DFT results

With MP2 (Psi4), we obtain for the insertion of Al(CH3) into the H3Sn–OH bond a dissociation energy of the complex back to reactants of 57.07 kJ/mol, an energy of the insertion transition state relative to the free reactants of -38.60 kJ/mol and a reaction energy ΔE of -284.87 kJ/mol.

Calculations on H3Si–F bond insertion by SiF2 with r²SCAN (PySCF) yield a dissociation energy of the complex back to reactants of 14.32 kJ/mol, an energy of the insertion transition state relative to the free reactants of 34.19 kJ/mol and a reaction energy ΔE of -176.49 kJ/mol.